Calculated properties

formula & symmetry & case & theory & remark & result \\
\hline
germanium-I & - & $\mathrm{Pd_{Ge}}$, at the measured lattice, charge 0, atom: Ge with 1 Pd at 2.41 Å and 3 Ge at 2.45 to 2.48 Å, 2.4 Å from the defect & r2SCAN meta-GGA & the ground state's spin is unsure & ground-state Bader charge of Ge 0.18 e; change in Ge Bader charge relative to the perfect crystal 0.18 e \\
alpha-quartz SiO2 & P3221 & C on O's site next to interstitial Cu, net spin 1 μB at charge +2 and 2 μB at charge +1 & HISS & may be a broken-symmetry spin state; the spin is unsure; such values missed their lab check & lattice relaxation energy in charge state +2, starting from the relaxed structure of charge state +1 1.23 eV; lattice relaxation energy in charge state +1, starting from the relaxed structure of charge state +2 1.18 eV \\
amorphous As2Se3 & - & one triplet O2 molecule, at one cell's bottleneck, centred 1.57 Å from the nearest atom of the undisturbed glass, closest contact O to As 2.91 Å & r2SCAN+rVV10 & a learned potential made the glass; the search can miss sites where the gas takes an electron or reacts; one of the path's saddles is unconfirmed, so the barrier may be too low & jump length across the barrier 3.3 Å; largest shift in position of a glass atom from before to after the hop 1.7 Å; E$_m$ of that single hop from its higher-energy site (coarser settings) 0.19 eV; E$_{TS}$ − E(deeper site) for that single hop at coarser settings 0.36 eV \\
In-Ga-Zn oxide (amorphous, 2:1:3 metal atomic ratio) & - & Zn atom (bonded to 4 O; 3.90 Å from the defect) at interstitial H (charge -1; as a hydroxyl; nearest metals Zn at 2.3 Å, Zn at 2.3 Å, Zn at 2.5 Å, Zn at 2.6 Å and Zn at 2.8 Å) & HSE06 on r2SCAN geometries & such values missed their lab check; a learned potential made the glass; metals trap two of the electrons, and in HSE06 such forms are almost never as stable as charge +1; includes a lasting rearrangement of the glass & ⁶⁷Zn quadrupolar coupling constant C_Q 20.9 MHz \\
Sn at the Σ5 (001) twist grain boundary in fcc Ir & - & substituting for Ir, 1.35 solute atoms per nm² & LAK + Landauer transport & the same calculation in r2SCAN missed its lab check on pure metals' clean boundaries; may not be converged & Δγ$_{GB}$ (specific resistance change from the clean GB) 0.153 fΩ m²; RA product 0.777 fΩ m²; mean electron reflection probability 60.8 %; ballistic Landauer conductance per unit area 0.7820 ×10¹⁵ S/m² \\
palladium monosilicide & No. 62 & (1 0 1)-oriented surface, MnP-type, b < a < c convention, 16.5 Å slab, 1×1-relaxed, 0.85 Å spacing between the planes at the cut, Si outermost on both faces, Pd site 0.53 Å below the outermost atom & r2SCAN meta-GGA & - & outward displacement from the ideal bulk position -0.05 Å; magnitude of the lateral shift from the unrelaxed bulk position 0.05 Å; partial charge from Bader analysis -0.68 e; shortest palladium-silicon distance 2.36 Å \\
extra B atom at an interstitial site near the amorphous Al$_2$O$_3$/amorphous InGa$_3$Zn$_2$O$_8$ interface & - & 1.4 Å into the amorphous InGa3Zn2O8 from interface 2, bonded to 4 O at charge +3, bonded to 1 Ga + 2 O at charge +1 & HISS & one site in one model; shallow levels aren't counted; includes a wider rearrangement of the stack; its depth differs with its charge & only stable charge state within the gap of amorphous InGa$_3$Zn$_2$O$_8$ 3 e \\
an As vacancy near the interface of pseudomorphic In0.5Al0.5As on In0.5Ga0.5As(001) & - & 5.1 Å into the In0.5Al0.5As from interface 1, at a site bonded to 2 Al + 2 In & HSE06 hybrid DFT & one site in one model; one charge is only metastable; the defect moves or rebonds away from this site; includes a wider rearrangement of the stack; not converged with the cell's size; this method missed its lab check & Franck–Condon (vertical) charge transition level, -2 → -3, above the In$_{0.5}$Ga$_{0.5}$As valence band edge 1.40 eV; E$_{relax}$ after vertical transition (-2 → -3) 0.29 eV; Franck–Condon (vertical) charge transition level, -3 → -2, above the In$_{0.5}$Ga$_{0.5}$As valence band edge 0.84 eV; E$_{relax}$ after vertical transition (-3 → -2) 0.26 eV; mass-weighted displacement ΔQ between charge states -2 and -3 6.1 amu^½ Å \\